DFT results

Y₃FeIn₃Ge₂ (P-62m, no. 189) was studied in r2SCAN+SOC, where its magnetic anisotropy energy density equals 0.034 MJ/m³ and its magnetocrystalline anisotropy (MCA) equals 0.042 meV per magnetic atom.
Within HSE06+SOC, hole carriers in Ca₃Ga₄O₉ (Cmm2, no. 35) (remark: The holes are so heavy that they may hop rather than move in bands, which the calculation assumes) is found to have a (S²σ/τ)_max at T = 900 K of 4.4 ×10¹⁰ W/(m K² s).
Within HSE06+SOC, electrons in MgPd2PtO6 (Cmmm) is found to have a Seebeck coefficient at 900 K and a carrier concentration of 1e+18 cm⁻³ of 168 uV/K, a Seebeck coefficient at 900 K and a carrier concentration of 1e+19 cm⁻³ of 136 uV/K, a Seebeck coefficient at 900 K and a carrier concentration of 1e+20 cm⁻³ of -172 uV/K and a Seebeck coefficient at 900 K and a carrier concentration of 1e+21 cm⁻³ of -214 uV/K.
Within HSE06+SOC, BaCa₂BiAs (P4mm, no. 99) is found to have a conductivity-to-relaxation-time ratio (undoped, a direction, 900 K) of 0.0012 ×10¹⁸ per Ω m s and an intrinsic σ/τ along c at 900 K of 0.00074 ×10¹⁸ per Ω m s.
Within r2SCAN+rVV10, P63/mmc CuS(0001) on Pm-3n Nb3Sn(111) is found to have a W_sep of 3.29 J/m^2, a shortest nearest-neighbour distance across the interface of 2.44 Å and a CPD of 1.87 eV.
Nb_{Zr} in Zr₃O₃N₂ (Cm, no. 8) (Wyckoff site 2a, (x, y, z) = (0.67, 0, 0.19), atomic chemical potentials minimizing the defect formation energy) was studied in r2SCAN with HSE06 band edges, where its formation energy with the Fermi level at midgap equals 0.43 eV.
Within r2SCAN, an a-Al₀.₈Ta₀.₂O₁.₇ gate dielectric on 4H-SiC (remark: a learned potential made the glass) is found to have a gate dielectric density of 4.182 g/cm³ and a high-frequency dielectric constant of the insulator of 2.951.
Ta₂IrAu (P4/mmm, no. 123) was studied in r2SCAN, where its EFG V_zz (Ta) equals 5.72 ×10²¹ V/m², its absolute value of eQV_zz/h at the tantalum nucleus equals 439 MHz, its highest ν_NQR(Ta) equals 94.0 MHz, its EFG V_zz (Ir) equals -7.08 ×10²¹ V/m² and its asymmetry parameter η of the Ir EFG tensor equals 0.00.
Mg₃ZrPt₄ (P4/mmm, no. 123) was studied in r2SCAN, where its shear modulus of elasticity equals 56.5 GPa, its elastic modulus (E) equals 149 GPa and its universal anisotropy equals 1.4.
Within r2SCAN, Li₄TiOsO₆ (C2, no. 5) is found to have an absolute value of eQV_zz/h at the osmium nucleus of 68.3 MHz and a highest ν_NQR(Os) of 38.0 MHz.
PbCo(PO4)2 (C2/m) was studied in r2SCAN+U, where its spacing between the uppermost valence band and the next one of like spin equals 0.14 eV.
Within r2SCAN, Sm₃BiO₃ (C2/m, no. 12) is found to have a convex hull distance ΔE_hull of 18 meV/atom and a formation energy per atom including spin-orbit coupling of -2.961 eV per atom.
Within r2SCAN, LaY₂Mg₃Rh₂Pt (Amm2, no. 38) is found to have an EFG V_zz (Pt) of 9.88 ×10²¹ V/m² and an asymmetry parameter η of the Pt EFG tensor of 0.22.
The 197Au Mössbauer resonance in SrAu₂Sn (P6₃/mmc, no. 194) was studied in r2SCAN, where its Au quadrupole splitting equals 1.44 mm/s, its EFG V_zz (Au) equals 13.6 ×10²¹ V/m² and its asymmetry parameter η of the Au EFG tensor equals 0.00.
Within r2SCAN, LiLaPu₂N₄ (Cmcm, no. 63) is found to have an EFG V_zz (Li) of 0.06 ×10²¹ V/m², an asymmetry parameter η of the Li EFG tensor of 0.10, an absolute value of eQV_zz/h at the lithium nucleus of 0.054 MHz, a highest ν_NQR(Li) of 0.027 MHz, an EFG V_zz (La) of 6.98 ×10²¹ V/m² and an asymmetry parameter η of the La EFG tensor of 0.23.
WCo3 (I4/mmm) was studied in r2SCAN+SOC, where its magnetic anisotropy energy density equals 3.49 MJ/m³, its magnetocrystalline anisotropy (MCA) equals 0.33 meV per magnetic atom, its magnetocrystalline anisotropy field μ₀H_A equals 16 T, its hardness parameter κ equals 3.75 and its upper limit of the energy product equals 62 kJ/m³.